Simulation summary

| Compound | System | Theory | Remark | Initial-state O 1s binding energy relative to the average for oxygen in the defect-free film [eV] | Initial-state oxygen 1s core-electron binding energy minus that of the same atom without the defect [eV] |
|---|---|---|---|---|---|
| low-density amorphous InGaZnO4 (5.24 g/cm³) | O atom (bonded to 3 In and 1 Zn; 3.84 Å from the defect) at interstitial H (charge -1; as H on metal; nearest metals In at 1.8 Å, In at 2.9 Å, Zn at 3.3 Å, In at 3.4 Å and Zn at 3.5 Å) | r²SCAN | not checked against measurements; a learned potential made the glass; usually not the lowest form at this charge; without the cell's charged background, about 0.2 eV higher per unit of positive charge; with the core hole its sign may differ | 0.02 | -0.25 |